Computed values

HSE run on Rb2K2AgAuP2 (space group C2), 1 + 1 superlattice finished: mean nearest-neighbour (NN) distance of silver for a coordination number of 2 = 2.451 angstrom, mean nearest-neighbour (NN) distance of gold for a coordination number of 2 = 2.406 angstrom